First-principles data

[r2SCAN] Ba₃AlSi₂ in P2₁/c: Vzz at the Al nucleus = 4.46 ×10²¹ V/m², asymmetry parameter of the electric field gradient at Al = 0.55, Al quadrupolar coupling magnitude = 15.8 MHz, max. NQR freq. (Al) = 4.51 MHz
[r2SCAN] LaIrGeO in P4/nmm: ε′(633 nm) = 14, ε2 at 633 nm = 19
[r2SCAN] Sr₈CuGa₂ in C2/m: shear modulus μ = 11.1 GPa, Young's modulus (Y) = 27.6 GPa, Poisson's ratio = 0.25, crystal density = 3.58 g cm⁻³, modulus of hydrostatic compression = 17.5 GPa, AU = 1.0
[r2SCAN+rVV10 shifted to the HSE06 gap] K3FeSe3 in P21/c: calculated onset energy in excess of the band gap Eg = 0.03 eV, direct-transition absorption onset at α = 10 × 10⁴ cm⁻¹ = 2.63 eV, absorption coefficient at 589 nm from direct transitions = 0.00 per μm, limiting efficiency of a 0.5-micrometre-thick solar cell based on the direct absorption spectrum = 13.2 %
[r2SCAN] bismuth zinc titanate (Bi₂ZnTiO₆) in P4mm: mean atomic volume = 13 Å³/atom
[r2SCAN] Ti₂Zn₅Si in Pbam: mean Bader atomic volume of titanium = 10.6 Å³, mean Bader atomic volume of zinc = 14.8 Å³, mean Bader atomic volume of silicon = 18.6 Å³
[r2SCAN] Hf2W4Al3C3 in C2/c: Vzz at the Hf nucleus = 5.88 ×10²¹ V/m², asymmetry parameter of the electric field gradient at Hf = 0.71, Hf quadrupolar coupling magnitude = 479 MHz, max. NQR freq. (Hf) = 97.3 MHz
[r2SCAN+U] LaFe2PaO8 in I-4m2: paramagnetic Curie–Weiss temperature = 1.9 K
[r2SCAN+rVV10] LiTl₂LaCl₆ in P2₁/c: mean atoms-in-molecules (AIM) charge on Li = 0.92 e, mean atoms-in-molecules (AIM) charge on Tl = 0.76 e, mean atoms-in-molecules (AIM) charge on La = 2.10 e, mean atoms-in-molecules (AIM) charge on Cl = -0.76 e
[r2SCAN] K₃TbDy₂O₆ in C2/m: valence-band separation Ev1 − Ev2 = 0.00 eV
[r2SCAN+rVV10] SrLa4Sb5 in Immm: barycentre of the filled part of the Sb 5p band referenced to the Fermi energy = -1.13 eV
[r2SCAN+rVV10] HgGe₂S₂ in R-3m: calculated band gap = 0.3 eV